QSGW with the vertex predicts that In2Se2Sr [R-3m, rhombohedral] has a bandgap Eg (QSGW + vertex) of 1.38 eV and a smallest direct gap in vertex-corrected quasiparticle self-consistent GW of 1.59 eV.
r²SCAN gives Ag4CuIn4Li5O20Sc6(1 1 0) [C2/m, monoclinic] a surface energy σ of 1.2 J/m².
r²SCAN gives the (11-2) surface of Sc3C2 [C2/m] a WF of 3.3 eV.
r²SCAN+rVV10 gives Ga2SSe2(11-23) [R3m, rhombohedral] a surface energy σ of 0.5 J/m².